Computed values

Compound, Space group, System, Theory, Remark, Result
NaLaTiO₄, P4/nmm, -, DFT (PBEsol), without LO-TO splitting, highest phonon wavenumber at q = 0 (without LO–TO splitting) 859 1/cm
KLa2F7, Cmmm, -, PET-MAD-S 1.6 (machine-learned potential), -, formation energy from the elements -4.11 eV atom⁻¹
LuTi₂Al₂Ga₂, Imm2, -, DFT-LDA, -, density of electronic states g(E) within roughly 0.4 eV on either side of the Fermi level 0.867 states/eV per atom
RbBiSe2, R-3m, -, DFT (PBEsol), -, lowest zone-centre optic mode frequency (negative when imaginary) 56.39 1/cm; mean clamped-ion dielectric constant 9.267; orientationally averaged refractive index in the long-wavelength limit 3.044
wurtzite BeO, P63mc, -2.25% uniaxial strain along [0001], Tersoff (force field), -, strain energy 5.825 meV per atom; stress along the uniaxial loading direction (positive for tension) -11.25 GPa
ordered Na₀.₅Li₀.₅InTe₂, I-4, "[001], [100] shear strain component = +1.5%", PBEsol+D3(BJ), -, strain energy 0.189 meV per atom; stress in shear 0.117 GPa
orthorhombic LaScO3, Pnma, -, DFT (r2SCAN), -, first-shell Sc bond distance (max.) 2.113 Å
Ga₆AsP₃Sb₂, P1, -, DFT (PBEsol), -, harmonic average of the effective mass of holes over crystal directions 0.105 m0; shear modulus (VRH average) 42.50 GPa; VRH Young's modulus 105.8 GPa; Poisson's ratio (Voigt–Reuss–Hill average) 0.244; H_V (empirical estimate) 6.418 GPa
Ti₆CoSe₂, P-62m, -, PBEsol+DMFT, -, largest local d moment surviving at long times in the paramagnet 0.178 Bohr magnetons; max. instantaneous d moment 1.650 Bohr magnetons; mass enhancement m*/m 1.236
NiAl₄Si, P4/mmm, -, hybrid DFT (HSE06), -, theoretical energy gap 0.00 eV
YSc3Al4Ge4, Cm, -, PET-MAD-S 1.6 (machine-learned potential), -, v_t (polycrystal) 3.423 km s⁻¹; Debye temperature from elastic constants 427.6 K
BaNiZn, P6₃/mmc, -, DFT (r2SCAN), -, a-axis length 4.272 Å; lattice constant c 9.351 Å; theoretical density 5.874 g cm⁻³; avg. NN distance r_NN 2.777 Å